monoclinic Cd2ZnSe3 (space group Cc) | derived from AMSET without the carriers' screening of phonons (r2SCAN's bands fitted to HSE06's, with spin-orbit coupling), and from the phonons' Boltzmann equation (r2SCAN+rVV10) | peak figure of merit with holes at 600 K for the lattice scaled from 300 K 0.247